Within r²SCAN+rVV10, the reaction Si-CH3 + HF → Si-F + CH4 of one molecule with one Si-CH3 bond in organosilicate glass (SiCOH) with CH3/Si = 2/3 (Si27C18O45H54 model) (saddle-point configuration for a single 1.83 Å bond chosen for a low saddle-point energy, nearest neighbours 3 O and 1 C for the attacked Si, 3 H and 1 Si for the leaving C, angles to the bond at the latter 110°, 111° and 113°) (remark: the glass is a bond-switching model) is found to have a q_Bader(attacked Si) of 3.20 e, a Bader effective charge of the departing C atom of -0.76 e, a Bader charge on the F atom of the molecule of -0.79 e and an atoms-in-molecules (AIM) net charge of the transferred hydrogen of 0.50 e.
Within r²SCAN+rVV10, the reaction Si-C + HF → Si-F + H-C of one molecule with one Si-C bond in organosilicate glass (SiCOH) with 25% of its bridges as Si-CH2-Si (Si32C16O48H32 model) (saddle-point configuration for a single 1.86 Å bond chosen for a low saddle-point energy, nearest neighbours 2 O and 2 C for the attacked Si, 2 H and 2 Si for the leaving C, angles to the bond at the latter 105°, 106° and 126°) (remark: the glass is a bond-switching model) is found to have a q_Bader(attacked Si) of 3.05 e, a Bader effective charge of the departing C atom of -1.35 e, a Bader charge on the F atom of the molecule of -0.82 e and an atoms-in-molecules (AIM) net charge of the transferred hydrogen of 0.37 e.
The reaction Si-O + HCl → Si-Cl + H-O of one molecule with one Si-O bond in methylated silica glass (SiCOH) with equal numbers of methyl groups and Si atoms (simulation cell Si22C22O33H66) (at one 1.64 Å bond picked for a low transition state, with the attacked Si bonded to O at 1.62, O at 1.64, O at 1.65 and C at 1.84 Å, and the leaving O to 2 Si at an angle of 127° to the bond, in the product) was studied in r²SCAN+rVV10 (remark: the glass is a bond-switching model), where its q_Bader(attacked Si) equals 3.06 e, its Bader effective charge of the departing O atom equals -1.45 e, its Bader charge on the Cl atom of the molecule equals -0.78 e and its atoms-in-molecules (AIM) net charge of the transferred hydrogen equals 0.62 e.
Within r²SCAN+rVV10, the reaction Si-O + HF → Si-F + H-O of one molecule with one Si-O bond in amorphous silicon oxyfluoride (SiOF) whose F atomic fraction is 7% (represented by Si36F8O68) (state: before adding the molecule, site: one bond picked for low E_TS, r = 1.63 Å, attacked Si coordination: 4 O, leaving O coordination: 2 Si at 132° to the bond) (remark: the glass is a bond-switching model) is found to have a q_Bader(attacked Si) of 3.28 e and a Bader effective charge of the departing O atom of -1.62 e.
The reaction Si-O + H2 → Si-H + H-O of one molecule with one Si-O bond in organosilicate glass (SiCOH) with one methyl group to three Si (modelled as Si30C10O55H30) (at one 1.61 Å bond picked as typical, with the attacked Si bonded to 4 O, and the leaving O to 2 Si at an angle of 142° to the bond, with the molecule beside it, before it reacts) was studied in r²SCAN+rVV10 (remark: the glass is a bond-switching model), where its q_Bader(attacked Si) equals 3.27 e, its Bader effective charge of the departing O atom equals -1.64 e, its atoms-in-molecules (AIM) net charge of the molecule's attacking hydrogen equals 0.00 e and its atoms-in-molecules (AIM) net charge of the transferred hydrogen equals 0.00 e.
The reaction Si-CH3 + H2O → Si-OH + CH4 of one molecule with one Si-CH3 bond in hydrogenated amorphous silicon carbonitride (SiCN:H) with 39% H (modelled as Si36N22C28H54) (at one 1.87 Å bond picked for a low transition state, with the attacked Si bonded to 2 N and 2 C, and the leaving C to 3 H and 1 Si at angles of 109°, 110° and 114° to the bond, with the molecule beside it, before it reacts) was studied in r²SCAN+rVV10 (remark: the glass is a bond-switching model), where its q_Bader(attacked Si) equals 2.90 e, its Bader effective charge of the departing C atom equals -0.74 e, its Bader charge on the O atom of the molecule equals -1.27 e and its atoms-in-molecules (AIM) net charge of the transferred hydrogen equals 0.63 e.
Within r²SCAN+rVV10, the reaction Si-H + HBr → Si-Br + H2 of one molecule with one Si-H bond in hydrogenated silicon nitride glass (SiN:H, H atomic fraction 20%) represented by Si44N62H26 (at one 1.47 Å bond picked as typical, with the attacked Si bonded to 1 H and 3 N, and the leaving H to 1 Si, with the molecule beside it, before it reacts) (remark: the glass is a bond-switching model) is found to have a q_Bader(attacked Si) of 2.98 e, a Bader effective charge of the departing H atom of -0.68 e, a Bader charge on the Br atom of the molecule of -0.08 e and an atoms-in-molecules (AIM) net charge of the transferred hydrogen of 0.08 e.
Within r²SCAN+rVV10, the reaction Si-Si + NH3 → Si-NH2 + H-Si of one molecule with one Si-Si bond in amorphous SiC:H dielectric whose H atomic fraction is 42% (represented by Si40C44H60) (at one 2.21 Å bond picked as typical, with the attacked Si bonded to 1 H, 2 C and 1 Si, and the leaving Si to 3 C and 1 Si at angles of 88°, 100° and 115° to the bond, at the transition state) (remark: the glass is a bond-switching model; other bonds change too; the attacked bond doesn't fully break) is found to have a q_Bader(attacked Si) of 2.55 e, a Bader effective charge of the departing Si atom of 2.30 e, a Bader charge on the N atom of the molecule of -1.42 e and an atoms-in-molecules (AIM) net charge of the transferred hydrogen of -0.39 e.
Within r²SCAN+rVV10, the reaction Si-N + H2 → Si-H + H-N of one molecule with one Si-N bond in amorphous-phase Si2N2O (at one 1.69 Å bond picked as typical, with the attacked Si bonded to 1 O and 3 N, and the leaving N to 3 Si at angles of 90° and 156° to the bond, with the molecule beside it, before it reacts) (remark: a learned potential made the glass) is found to have a q_Bader(attacked Si) of 3.15 e, a Bader effective charge of the departing N atom of -2.32 e, an atoms-in-molecules (AIM) net charge of the molecule's attacking hydrogen of 0.02 e and an atoms-in-molecules (AIM) net charge of the transferred hydrogen of -0.02 e.
The reaction Si-O + NH3 → Si-NH2 + H-O of one molecule with one Si-O bond in H-containing amorphous SiOCN (11 at.% H, simulated as Si40O40N18C10H14) (at one 1.68 Å bond picked for a low transition state, with the attacked Si bonded to 2 O, 1 N and 1 C, and the leaving O to 2 Si at an angle of 153° to the bond, at the transition state) was studied in r²SCAN+rVV10 (remark: the glass is a bond-switching model; the highest of 2 saddles), where its q_Bader(attacked Si) equals 3.03 e, its Bader effective charge of the departing O atom equals -1.57 e, its Bader charge on the N atom of the molecule equals -1.44 e and its atoms-in-molecules (AIM) net charge of the transferred hydrogen equals 0.51 e.
The reaction Si-N + H2O → Si-OH + H-N of one molecule with one Si-N bond in a-SiCN:H with 21 at.% H (modeled as Si46N32C26H28) (at the product geometry, for one 1.79 Å bond chosen as representative, which had 4 N around the attacked Si and 3 Si around the leaving N, at 115° and 124° to the bond) was studied in r²SCAN+rVV10 (remark: the glass is a bond-switching model), where its q_Bader(attacked Si) equals 3.03 e, its Bader effective charge of the departing N atom equals -2.11 e, its Bader charge on the O atom of the molecule equals -1.46 e and its atoms-in-molecules (AIM) net charge of the transferred hydrogen equals 0.54 e.
The reaction Si-O + H2O → Si-OH + H-O of one molecule with one Si-O bond in amorphous-phase La2Si2O7 (at one 1.6 Å bond picked as typical, with the attacked Si bonded to 4 O, and the leaving O to 1 Si and 2 La at angles of 124° and 134° to the bond, with the molecule beside it, before it reacts) was studied in r²SCAN+rVV10 (remark: a learned potential made the glass; other bonds change too), where its q_Bader(attacked Si) equals 3.22 e, its Bader effective charge of the departing O atom equals -1.54 e, its Bader charge on the O atom of the molecule equals -1.36 e and its atoms-in-molecules (AIM) net charge of the transferred hydrogen equals 0.66 e.
Within r²SCAN+rVV10, the reaction Si-C + H2 → Si-H + H-C of one molecule with one Si-C bond in hydrogen-free a-SiOC containing 9 at.% carbon (Si42C10O64 cell) (at one 2.05 Å bond picked for a low transition state, with the attacked Si bonded to 2 O and 2 C, and the leaving C to 4 Si at angles of 100°, 101° and 113° to the bond, at the transition state) (remark: the glass is a bond-switching model; other bonds change too) is found to have a q_Bader(attacked Si) of 2.99 e, a Bader effective charge of the departing C atom of -2.55 e, an atoms-in-molecules (AIM) net charge of the molecule's attacking hydrogen of -0.29 e and an atoms-in-molecules (AIM) net charge of the transferred hydrogen of 0.09 e.
The reaction Si-N + NH3 → Si-NH2 + H-N of one molecule with one Si-N bond in amorphous-phase Si3N4 (bare site, one typical 1.74 Å bond, target Si with 4 N neighbors, leaving N with 3 Si neighbors, angles to the bond 118° and 124°) was studied in r²SCAN+rVV10 (remark: a learned potential made the glass), where its q_Bader(attacked Si) equals 3.08 e and its Bader effective charge of the departing N atom equals -2.31 e.
Within r²SCAN+rVV10, the reaction Si-O + H2O → Si-OH + H-O of one molecule with one Si-O bond in amorphous SiO2 of low density (at one 1.63 Å bond picked as typical, with the attacked Si bonded to 4 O, and the leaving O to 2 Si at an angle of 136° to the bond, with the molecule beside it, before it reacts) (remark: the glass is a bond-switching model) is found to have a q_Bader(attacked Si) of 3.26 e, a Bader effective charge of the departing O atom of -1.63 e, a Bader charge on the O atom of the molecule of -1.27 e and an atoms-in-molecules (AIM) net charge of the transferred hydrogen of 0.65 e.
Within r²SCAN+rVV10, the reaction Si-O + HF → Si-F + H-O of one molecule with one Si-O bond in amorphous SiO_x network with stoichiometry x = 1.5 (represented by Si44O66) (at one 1.65 Å bond picked for a low product, with the attacked Si bonded to 2 O and 2 Si, and the leaving O to 2 Si at an angle of 153° to the bond, in the product) (remark: the glass is a bond-switching model) is found to have a q_Bader(attacked Si) of 1.49 e, a Bader effective charge of the departing O atom of -1.43 e, a Bader charge on the F atom of the molecule of -0.86 e and an atoms-in-molecules (AIM) net charge of the transferred hydrogen of 0.63 e.
Within r²SCAN+rVV10, the reaction Si-O + NH3 → Si-NH2 + H-O of one molecule with one Si-O bond in amorphous Al2SiO5 (at one 1.6 Å bond picked for a low product, with the attacked Si bonded to 4 O, and the leaving O to 1 Si and 1 Al at an angle of 156° to the bond, with the molecule beside it, before it reacts) (remark: a learned potential made the glass; other bonds change too) is found to have a q_Bader(attacked Si) of 3.24 e, a Bader effective charge of the departing O atom of -1.63 e, a Bader charge on the N atom of the molecule of -1.34 e and an atoms-in-molecules (AIM) net charge of the transferred hydrogen of 0.46 e.
Within r²SCAN+rVV10, the reaction Si-H + H2O → Si-OH + H2 of one molecule with one Si-H bond in Si52N56H16 supercell representing Si-rich amorphous SiN:H with 13 at% H (at one 1.49 Å bond picked for a low transition state and for a low product, with the attacked Si bonded to 2 H and 2 N, and the leaving H to 1 Si, in the product) (remark: the glass is a bond-switching model) is found to have a q_Bader(attacked Si) of 3.05 e and a Bader charge on the O atom of the molecule of -1.49 e.
The reaction Si-O + NH3 → Si-NH2 + H-O of one molecule with one Si-O bond in phosphosilicate glass (P/Si molar ratio 0.125, simulated as Si32P4O74) (product of attack on a representative 1.6 Å Si–O bond, attacked Si initially coordinated by 4 O, leaving O by 2 Si at 161° to that bond) was studied in r²SCAN+rVV10 (remark: the glass is a bond-switching model; other bonds change too; the attacked bond doesn't fully break), where its q_Bader(attacked Si) equals 3.25 e, its Bader effective charge of the departing O atom equals -1.49 e, its Bader charge on the N atom of the molecule equals -1.62 e and its atoms-in-molecules (AIM) net charge of the transferred hydrogen equals 0.66 e.
The reaction Si-C + H2O → Si-OH + H-C of one molecule with one Si-C bond in H-containing amorphous SiBCN (8 at.% H, simulated as Si28B24N54C8H10) (at one 2.01 Å bond picked as typical, with the attacked Si bonded to 2 N and 2 C, and the leaving C to 4 Si at angles of 91°, 115° and 117° to the bond, at the transition state) was studied in r²SCAN+rVV10 (remark: the glass is a bond-switching model), where its q_Bader(attacked Si) equals 2.95 e, its Bader effective charge of the departing C atom equals -2.57 e, its Bader charge on the O atom of the molecule equals -1.47 e and its atoms-in-molecules (AIM) net charge of the transferred hydrogen equals 0.62 e.
Within r²SCAN+rVV10, the reaction Si-N + HF → Si-F + H-N of one molecule with one Si-N bond in amorphous Hf2Si2O5N2 (at one 1.7 Å bond picked as typical, with the attacked Si bonded to 2 O and 2 N, and the leaving N to 3 Si at angles of 122° and 123° to the bond, at the transition state) (remark: a learned potential made the glass; the attacked bond doesn't fully break; a higher saddle may lie on the way) is found to have a q_Bader(attacked Si) of 3.18 e, a Bader effective charge of the departing N atom of -2.18 e, a Bader charge on the F atom of the molecule of -0.82 e and an atoms-in-molecules (AIM) net charge of the transferred hydrogen of 0.56 e.
Within r²SCAN+rVV10, the reaction Si-O + HCl → Si-Cl + H-O of one molecule with one Si-O bond in amorphous SiO2 containing one OH for every six silicon atoms (simulated as Si36O75H6) (reactant geometry with the molecule by one typical bond, r(Si–O) = 1.64 Å, θ(Si–O–Si) = 132°, CN(attacked Si) = 4 O, CN(leaving O) = 2 Si) (remark: the glass is a bond-switching model) is found to have a q_Bader(attacked Si) of 3.27 e, a Bader effective charge of the departing O atom of -1.63 e, a Bader charge on the Cl atom of the molecule of -0.33 e and an atoms-in-molecules (AIM) net charge of the transferred hydrogen of 0.34 e.
Within r²SCAN+rVV10, the reaction Si-H + H2O → Si-OH + H2 of one molecule with one Si-H bond in hydrogenated amorphous silicon, with 10% H (modelled as H12Si108) (at one 1.49 Å bond picked as typical, with the attacked Si bonded to H at 1.49, H at 1.49, Si at 2.30 and Si at 2.30 Å, and the leaving H to 1 Si, in the product) (remark: a learned potential made the glass) is found to have a q_Bader(attacked Si) of 1.54 e and a Bader charge on the O atom of the molecule of -1.47 e.